DFT-PBE run on orthorhombic ordered Sn0.5Ge0.5O2 (Cmmm), shear strain of +1.8% between the [001] and [010] directions finished: lowest optical phonon at the zone centre (negative if imaginary) = 89.98 cm⁻¹
PET-OMAD-S (machine-learned potential) run on rhombohedral Nb2CSi (R-3m) finished: lowest optical phonon at the zone centre (negative if imaginary) = 150.4 cm⁻¹
DFT-PBE run on monoclinic titanium platinum palladium silicide (TiPtPd2Si4) (Pm) (remark: doubtful: it relaxed to a cell whose proportions differ from the given one's by over 8%) finished: lowest optical phonon at the zone centre (negative if imaginary) = 73.26 cm⁻¹
PET-MAD-S 1.6 (machine-learned potential) run on CsRbPb2Br6 (P4/mmm) finished: lowest optical phonon at the zone centre (negative if imaginary) = -26.81 cm⁻¹
DFT-PBE run on rhombohedral ordered Sr0.5Ca0.5O (R-3m) finished: lowest optical phonon at the zone centre (negative if imaginary) = 129.2 cm⁻¹
SevenNet-l3i5 (machine-learned potential) run on IrNi3GeSi3 (Pm) finished: lowest optical phonon at the zone centre (negative if imaginary) = 111.1 cm⁻¹
SevenNet-l3i5 (machine-learned potential) run on cubic lithia (Fm-3m), (001) in-plane biaxial strain of +1.2% finished: lowest optical phonon at the zone centre (negative if imaginary) = 350.7 cm⁻¹
PET-OMat-S (machine-learned potential) run on orthorhombic gallium aluminum arsenide (Ga2AlAs3) (Imm2), (001) in-plane biaxial strain of +1.5% finished: lowest optical phonon at the zone centre (negative if imaginary) = 77.46 cm⁻¹
rev-vdW-DF2 run on hexagonal InBN2 (P-6m2) finished: lowest optical phonon at the zone centre (negative if imaginary) = -280.3 cm⁻¹
DFT (LDA) run on tetragonal mercury lead phosphide (Hg2PbP2) (P-4m2) finished: lowest optical phonon at the zone centre (negative if imaginary) = 35.18 cm⁻¹
DFT (LDA) run on tetragonal silicon(IV) sulfide (I-42d) finished: lowest optical phonon at the zone centre (negative if imaginary) = 118.7 cm⁻¹, mean electronic relative permittivity = 5.794
PET-OMat-S (machine-learned potential) run on carbon, 2D form finished: lowest optical phonon at the zone centre (negative if imaginary) = 865.9 cm⁻¹
DFT-r2SCAN run on copper tin oxide (CuSnO2), 2D form finished: lowest optical phonon at the zone centre (negative if imaginary) = 159.3 cm⁻¹
DFT-PBE run on rhombohedral Ba-Tl-Cd-Sn compound Ba4TlCdSn2 (R-3m) finished: lowest optical phonon at the zone centre (negative if imaginary) = 32.65 cm⁻¹
PBE+D3(BJ) run on MoSeTe (P63mc), -0.5% biaxial strain in the (0001) plane finished: lowest optical phonon at the zone centre (negative if imaginary) = 31.67 cm⁻¹, mean electronic relative permittivity = 16.58, long-wavelength refractive index (mean over directions) = 4.071
MACE-MPA-0+D3(BJ) (machine-learned potential) run on tetragonal ordered InP0.5Sb0.5 (P-4m2), lattice fixed to that of In2PAs finished: lowest optical phonon at the zone centre (negative if imaginary) = 30.12 cm⁻¹
DFT (LDA) run on monoclinic chromium dibromide (C2/m), at a pressure of 6 GPa (remark: not the ground state; doubtful) finished: lowest optical phonon at the zone centre (negative if imaginary) = 95.06 cm⁻¹
GFN1-xTB (tight binding) run on rhombohedral iridium cobalt silicide (IrCo3Si4) (R3), (0001) in-plane biaxial strain of -2% finished: lowest optical phonon at the zone centre (negative if imaginary) = 122.9 cm⁻¹
PET-OMat-S (machine-learned potential) run on HfSiC2 (P63mc) finished: lowest optical phonon at the zone centre (negative if imaginary) = 35.05 cm⁻¹
PET-OMat-S (machine-learned potential) run on orthorhombic sodium scandium bismuth arsenide (NaScBi2As2) (Pmm2) finished: lowest optical phonon at the zone centre (negative if imaginary) = 36.58 cm⁻¹
PET-OMat-S (machine-learned potential) run on hcp Zn (P63/mmc), +2% uniaxial strain along [0001], other dimensions held finished: lowest optical phonon at the zone centre (negative if imaginary) = 54.94 cm⁻¹
DFT-PBE run on tetragonal ordered Sc0.5Al0.5N (P4/mmm) (remark: doubtful) finished: lowest optical phonon at the zone centre (negative if imaginary) = 137.3 cm⁻¹, mean electronic relative permittivity = 9.293
PET-OMat-S (machine-learned potential) run on trigonal platinum nickel germanide (PtNiGe) (P3m1) finished: lowest optical phonon at the zone centre (negative if imaginary) = 71.09 cm⁻¹
DFT (LDA) run on cubic zirconium orthosilicate (F-43m), (110) biaxial strain, ε∥ = -1.5%, ε⊥ = 0 finished: lowest optical phonon at the zone centre (negative if imaginary) = -109.7 cm⁻¹
DFT-PBEsol run on hexagonal Na-Mg-Sn compound Na2MgSn (P63/mmc), under uniaxial strain of +1% in the [0001] direction finished: lowest optical phonon at the zone centre (negative if imaginary) = 47.79 cm⁻¹
DFT-PBE run on monoclinic cadmium mercury telluride (Cd5HgTe6) (C2/m) finished: lowest optical phonon at the zone centre (negative if imaginary) = -81.14 cm⁻¹
PET-MAD-S 1.6 (machine-learned potential) run on trigonal indium gallium aluminum antimonide (InGaAl2Sb4) (P3m1), (0001) in-plane biaxial strain of -3% finished: lowest optical phonon at the zone centre (negative if imaginary) = 30.89 cm⁻¹
r2SCAN+rVV10 run on 1T-vanadium(IV) sulfide (P-3m1), lattice fixed to that of TiS2 finished: lowest optical phonon at the zone centre (negative if imaginary) = -95.69 cm⁻¹
PET-MAD-S 1.6 (machine-learned potential) run on orthorhombic thorium titanium boride (ThTiB4) (Cmmm) finished: lowest optical phonon at the zone centre (negative if imaginary) = 124.1 cm⁻¹
DFT-PBE run on α-quartz silicon dioxide (P3221), at a pressure of 6 GPa finished: lowest optical phonon at the zone centre (negative if imaginary) = 139.6 cm⁻¹, mean electronic relative permittivity = 2.608, long-wavelength refractive index (mean over directions) = 1.615, birefringence (extraordinary less ordinary index) = 0.013 [experiment: SiO2 (quartz (amethyst), P3121) at ambient pressure: size of the birefringence = 0.009 (single crystal); SiO2 (quartz, P3121) at ambient pressure: refractive index = 1.544 (at 589 nm, birefringent); SiO2 (α-quartz, P3121) at ambient pressure: electronic permittivity = 2.4]
DFT-r2SCAN run on damiaoite (PtIn2), (001) in-plane biaxial strain of -1% finished: lowest optical phonon at the zone centre (negative if imaginary) = 132.9 cm⁻¹
SevenNet-0 (machine-learned potential) run on tetragonal tin niobium titanium oxide (Sn2NbTiO6) (I4mm) (remark: doubtful: it relaxed to a cell whose proportions differ from the given one's by over 8%) finished: lowest optical phonon at the zone centre (negative if imaginary) = 54.13 cm⁻¹